Q: What does r²SCAN (VASP, relaxed) give for In_i in the a-Ti0.50(Si,Ge)0.50 layer of a contact to Si0.5Ge0.5 (site 1, coordination 1 Ti + 4 Ge + 2 Si, sample 11)?
A: The segregation energy from the bulk is -0.797 eV, the shift of the electron barrier is -0.176 eV and the volume added by the dopant is 3.77 Å³.

Q: What does HSE06 (VASP, on a learned potential's structure) give for the Si⁰ → Si³⁺ → O diffusion pathway of Ga at the rough Si(001)–SiO2 boundary (entry 2, Si–Si = 2.27 Å, Si–O–Si = 124°, charge state +1)?
A: The formation energy relative to the atom in crystalline Si and a host with the same charge is -1.16 eV and the energy change in the hop is 3.68 eV.

Task: estimate the PET-MAD (a learned potential) result for a Σ5(310) grain boundary in Cu with C in hole 1 and C in hole 3 and O for its roomy atom, in a 2-fold cell.
Answer: segregation energy per defect -0.295 eV, boundary energy 0.598 J/m² and excess volume 0.862 Å

Q: What does r²SCAN (VASP, relaxed, k points: 4, spin orbit: False) give for In for Si in plane 2 (site 4, with 1 Hf and 4 Si as neighbours) at a contact of amorphous Hf0.50Si0.50 on Si, sample 4?
A: The segregation energy from the bulk is -1.73 eV, the shift of the electron barrier is 0.173 eV and the volume added by the dopant is 9.54 Å³.

Q: What does PET-MAD (a learned potential) give for C hopping along CH2(for O)-Si⁴⁺-CH2(for O) at a Si(110)/SiO2 interface, model D (around 25: Si-O-Si 141° and 127°) at -0.6% strain?
A: The energy change in the hop is 3.04 eV and the migration barrier is 4.01 eV.

Task: estimate the a tunnelling model on r²SCAN (VASP, relaxed) result for substitutional Al on Ge site 4, coordinated by 1 Ti, 1 Ge and 3 Si, in atomic layer 3 of the Si0.5Ge0.5/amorphous Ti0.33(Si,Ge)0.67 interface (sample 4).
Answer: log10 of the contact resistivity in Ω cm² -9.29

Task: estimate the r²SCAN (our DFT code, free layers: 2, k points: 12, layers: 4) result for chemisorbed O on 1 ML Sc/Zr(0001) strained by +2.2%.
Answer: O adsorption energy at 1/4 ML -6.57 eV and change in work function at 1/4 ML -0.24 eV

Q: What does the mean of r²SCAN and BEEF-vdW give for oxygen adsorbed on Hf(0001)?
A: The O adsorption energy at 1/4 ML is -6.23 eV, the O adsorption energy from 1/4 to 1/2 ML is -6.05 eV, the O adsorption energy from 1/2 to 1 ML is -5.31 eV, the change in work function at 1/4 ML is -0.29 eV, the upright O vibration at 1/4 ML is 447 cm⁻¹ and the energy of swapping the top two layers under oxygen is 0.00 eV/atom.